First-principles data

crystal & space group & case & method & remark & result & measured \\
\hline
Pt$_4$RhPdTa$_6$ & I4/mmm, no. 139 & - & PET-MAD-S 1.6 (machine-learned potential) & - & formation enthalpy -0.56 eV/atom & - \\
Ga$_5$InP$_6$ & P$\bar{4}$m2, no. 115 & neutral Ga on the P site (site 2 of 3), 24-atom supercell, elemental reference states & r2SCAN & - & defect formation enthalpy ΔH$_f$ 2.26 eV & - \\
LuScO3 & P63/mmc & - & r2SCAN & - & atomic volume 13.2 Å^3/atom & - \\
Cu$_2$BaSb$_2$ & P4/nmm, no. 129 & neutral missing Sb atom (4-fold site), 30-atom supercell, elemental reference states & optB88-vdW & doubtful: it includes the strain energy of another functional's geometry & defect formation enthalpy ΔH$_f$ 0.50 eV & - \\
GaTa$_3$C$_2$ & P6$_3$/mmc, no. 194 & neutral missing C atom, 48 atoms per supercell & HSE06 & - & electronic DOS in a window of about ±0.4 eV centered on the Fermi energy 0.213 states/eV per atom & - \\
Ni$_4$Ti & I4/m, no. 87 & - & PBEsol & - & bulk modulus 214 GPa & - \\
GaZnAg & I4mm, no. 107 & (100)-oriented surface, d$_{slab}$ = 12.1 Å & PBEsol & - & theoretical band-gap energy 0.00 eV & - \\
SiO$_2$ (silica) & R32, no. 155 & (10$\bar{1}$0)-oriented surface, d$_{slab}$ = 4.6 Å & HSE06@PBE & - & ionisation energy 8.45 eV & SiO2 (amorphous): ionisation energy = 9.4 eV \\
Al2GeTe & I-42d & - & PBEsol+D3 & - & theoretical E$_g$ (direct) 0.988 eV & - \\
CrGa2S4 & P-3m1 & sheet, 1 layer & LDA & doubtful & vacuum work function 3.83 eV & - \\
CrWB2 & I41md & - & PBEsol & - & theoretical band-gap energy 0.00 eV & - \\
GaO (gallium monoxide) & Immm, no. 71 & (010)-oriented surface, d$_{slab}$ = 9.9 Å & PBEsol+D3 & - & ionisation energy 5.31 eV & - \\